Simulation summary

## tetragonal GdNi9Sn4 [I4/mcm]
PBE+U results
largest on-site spin moment: 6.930 μ_B

## tetragonal CsLaVO4 [P4/nmm]
r2SCAN results
largest on-site spin moment: 0.950 μ_B

## orthorhombic MnZnO2 [Pmc21]
SCAN results
largest on-site spin moment: 4.472 μ_B

## orthorhombic EuIn2Al2 [Imm2]
PBEsol results
largest on-site spin moment: 6.798 μ_B

## tetragonal K2NiO2 [I4/mmm]
HSE06 results
largest on-site spin moment: 1.409 μ_B

## tetragonal cadmium ferrite [I41/amd]
PBEsol results
largest on-site spin moment: 3.652 μ_B

## Rb2Fe3HfF12 [C2/m]
r2SCAN results
largest on-site spin moment: 3.700 μ_B

## triclinic H12CuSnN2O6 [P-1], (100) plane strained biaxially by +3%, remaining dimensions unchanged
PBEsol+D3(BJ) results
largest on-site spin moment: 0.592 μ_B

## monoclinic MnNiCl2I2 [Cm]
LDA results
largest on-site spin moment: 4.350 μ_B

## cubic Ni4TiGeO8 [F-43m]
HSE06 results
remark: not the ground state
largest on-site spin moment: 1.694 μ_B

## trigonal lanthanum gadolinium oxide [P3m1], under biaxial strain of +2% in the (0001) plane
HSE06 results
largest on-site spin moment: 6.852 μ_B

## tetragonal AuMnF4 [I4/mcm]
r2SCAN results
largest on-site spin moment: 4.610 μ_B